Computed values

| Compound | Space group | Theory | Result | lab value |
|---|---|---|---|---|
| HfZr2Ta2Al2Si | Cmcm | HSE | calculated E_g 0.00 eV | - |
| AlMn2AgTe4 | C2 | r2SCAN+rVV10 | bulk modulus K 21 GPa | - |
| Zn6Cd15Ag23S9 | P-4m2 | r2SCAN+rVV10 | ρ 7.88 g/cm³; E_compound − E_competing phases 37 meV atom⁻¹; E_coh per atom 2.78 eV atom⁻¹; D(E_F) 0.18 per eV per atom | - |
| CrGa2O5 | C2/c | r2SCAN+U | total magnetic moment per atom 0.00 Bohr magnetons per atom | - |
| tantalum(III) nitride | P3m1 | r²SCAN | formation enthalpy -1.29 eV atom⁻¹ | TaN (phase not stated): formation enthalpy = -252.3 kJ/mol (298 K) |
| HfSbSiSe6 | C2/m | r2SCAN+rVV10 | ρ 5.47 g/cm³; E_compound − E_competing phases 53 meV atom⁻¹; E_coh per atom 4.10 eV atom⁻¹ | - |
| FeBi2O5 | P1 | r2SCAN+U+rVV10 | calculated E_g 1.55 eV | - |
| Pd2Ni | I4/mmm | r²SCAN | total magnetic moment per atom 0.54 Bohr magnetons per atom | - |
| AlGaPt | F-43m | r²SCAN | total magnetic moment per atom 0.00 Bohr magnetons per atom | - |
| Mo2SiO5 | R-3c | r²SCAN | total magnetic moment per atom 0.00 Bohr magnetons per atom | - |
| Zn2Ru4Fe2Mo2TiSb(101) surface | I4/mmm | r²SCAN | specific surface energy 2.24 J/m² | - |
| RhVGe | Pnma | r²SCAN | total magnetic moment per atom 0.00 Bohr magnetons per atom | - |